DFT results

Task: estimate the B2GP-PLYP-D3(BJ)//ωB97X-D3(BJ) result for gaseous Ni(OH)(iPr-amd) (name: (N,N'-diisopropylacetamidinato)(hydroxo)nickel) (remark: the singlet is spin-contaminated, so the true gap may differ much).
Answer: E(singlet) − E(triplet) 0.50 eV